Calculated properties

formula; symmetry; theory; remark; highest optical phonon frequency at Γ [cm^-1]
BaMnN3; Cmcm; r²SCAN; without LO-TO splitting; 1327
YZr4N4; I4/m, #87; PET-OMAD-S (machine-learned potential); without LO-TO splitting; 520